Calculated properties

Q: What does r2SCAN + spin-orbit coupling give for CuPO3 [C2/m]?
A: The valence spin splitting is 0.00 meV, the valence spin splitting coefficient α is 0.00 eV Å, the conduction spin splitting is 0.00 meV and the conduction spin splitting coefficient α is 0.00 eV Å.

Task: estimate the r2SCAN + spin-orbit coupling result for zirconium disulfide (ZrS2) [R-3m].
Answer: valence spin splitting 0.00 meV, valence spin splitting coefficient α 0.00 eV Å, conduction spin splitting 0.00 meV and conduction spin splitting coefficient α 0.00 eV Å

Task: estimate the r2SCAN + spin-orbit coupling result for Sr2ZnF6 [Cmce].
Answer: valence spin splitting 0.00 meV, valence spin splitting coefficient α 0.00 eV Å, conduction spin splitting 0.00 meV and conduction spin splitting coefficient α 0.00 eV Å

Q: What does r2SCAN + spin-orbit coupling give for bismuth telluride (Bi2Te3) [P-3m1]?
A: The valence spin splitting is 0.00 meV, the valence spin splitting coefficient α is 0.00 eV Å, the conduction spin splitting is 0.00 meV and the conduction spin splitting coefficient α is 0.00 eV Å.